Simulation summary

clean GaN(10-10) surface, ordered monolayer of the phosphonic acid C6H6F9O3P (R-PO(OH)2 → RPO3H* + H*, R = 1H,1H,2H,2H-perfluorohexyl, H* on a surface anion), molecular coverage 2.43 nm⁻², 2 per periodic cell by BEEF-vdW on rev-vdW-DF2 geometries (remark: not checked against measurements; protons moved, so the layer isn't quite the equation's product) => reaction energy per molecule (from the uncoated surface and the gas, negative if favourable) -5.18 eV
bare tetragonal SrTiO3(001), TiO2-ended, ordered monolayer of C6H6O (R-OH → RO* + H*, R = phenyl, H* on a surface anion), molecular coverage 2.2 nm⁻², 2 per periodic cell by rev-vdW-DF2 (remark: not checked against measurements) => reaction energy per molecule (from the uncoated surface and the gas, negative if favourable) -1.86 eV, reaction energy per area (from the uncoated surface and the gas, negative if favourable) -4.1 eV/nm²
clean MgO(100) surface, ordered monolayer of the alcohol C8H18O (R-OH → RO* + H*, R = octyl, H* on a surface anion), molecular coverage 3.79 nm⁻², 1 per periodic cell by rev-vdW-DF2 (remark: not checked against measurements; protons moved, so the layer isn't quite the equation's product) => reaction energy per molecule (from the uncoated surface and the gas, negative if favourable) -1.26 eV, reaction energy per area (from the uncoated surface and the gas, negative if favourable) -4.8 eV/nm²
uncoated rutile-phase SnO2(110), ordered monolayer of the alcohol C8H18O (R-OH → RO* + H*, R = octyl, H* on a surface anion), molecular coverage 4.66 nm⁻², 2 per periodic cell by r2SCAN+rVV10 on rev-vdW-DF2 geometries (remark: not checked against measurements; sensitive to the slab's thickness; protons moved, so the layer isn't quite the equation's product) => reaction energy per molecule (from the uncoated surface and the gas, negative if favourable) -2.10 eV
(0001) face of bare rhenium, ordered monolayer of the thiol C12H26S (R-SH → RS* + ½ H2, R = dodecyl), molecular coverage 5.08 nm⁻², 1 per periodic cell by optB88-vdW on rev-vdW-DF2 geometries (remark: not checked against measurements) => reaction energy per molecule (from the uncoated surface and the gas, negative if favourable) -3.13 eV
uncoated rutile-phase GeO2(110), ordered monolayer of the thiol C18H38S (R-SH → RS* + H*, R = octadecyl, H* on a surface anion), molecular coverage 4.2 nm⁻², 3 per periodic cell by r2SCAN+rVV10 on rev-vdW-DF2 geometries (remark: not checked against measurements; sensitive to the slab's thickness; not every molecule is bonded to the surface; protons moved, so the layer isn't quite the equation's product) => reaction energy per molecule (from the uncoated surface and the gas, negative if favourable) -2.64 eV
(111) face of bare silver, ordered monolayer of the alcohol C8H18O (R-OH → RO* + ½ H2, R = octyl), molecular coverage 3.97 nm⁻², 2 per periodic cell by r2SCAN+rVV10 on rev-vdW-DF2 geometries (remark: not checked against measurements) => reaction energy per molecule (from the uncoated surface and the gas, negative if favourable) -0.50 eV, work function of the uncoated surface 4.53 eV
(100) face of bare copper, ordered monolayer of the phosphonic acid C6H2F5O3P (R-PO(OH)2 → RPO3H* + ½ H2, R = pentafluorophenyl), molecular coverage 2.63 nm⁻², 1 per periodic cell by optB88-vdW on rev-vdW-DF2 geometries (remark: not checked against measurements) => reaction energy per molecule (from the uncoated surface and the gas, negative if favourable) -2.07 eV